Simulation summary

crystal & symmetry & system & functional & remark & smallest-magnitude principal value of the ⁶⁹Ga hyperfine tensor [MHz] & ⁶⁹Ga principal hyperfine coupling constant (second largest in magnitude) [MHz] & ⁶⁹Ga principal hyperfine coupling constant (largest in magnitude) [MHz] \\
\hline
wurtzite gallium nitride & #186 & complex formed by an interstitial fluorine atom and an interstitial hydrogen atom, charge +1, spin 1/2, about C1 symmetry, nucleus: Ga with 4 N at 1.89 to 1.94 Å, 1.89 Å from the atom with the most spin & DFT-HSE06 & a lower, rearranged state exists; the isotropic part lacks core polarization & -85.0 & -88.0 & -92.9 \\